Computed values

Task: estimate the HSE result for Pd substituting for Ag (next to 8 Ag and 4 Al) in Ag3Al (space group C2/c) (1 in 24).
Answer: density of states N(E) averaged over approximately E_F ± 0.4 eV 0.257 states/eV per atom

Task: estimate the DFT-LDA result for a slab cut parallel to the (11-20) plane of Ga2AuBa (ca. 9 Å thick, in the ordered crystal's own setting, outermost Ga sites occupied by In).
Answer: work function Φ 3.41 eV

Task: estimate the r²SCAN result for CuNiCo4 (space group P3m1) (remark: without LO-TO splitting).
Answer: highest Γ-point phonon frequency 276 cm^-1

Q: What does r²SCAN give for MnCr2Ta3 (space group Cmmm)?
A: The average distance between Ta and its 8 nearest neighbours is 2.659 Å.